Computed values

DFT-HSE06 predicts that Y4SiGeS2 [I-4m2] (remark: doubtful: it includes the strain energy of another functional's geometry) has an E_form of -1.65 eV per atom.
DFT-HSE06 predicts that a film, in (001) orientation, of Sn7Au2Ni4 (thickness t ≈ 8 Å (ordered-cell indices), Si substitution at the outermost Sn sites) has a calculated bandgap of 0.00 eV.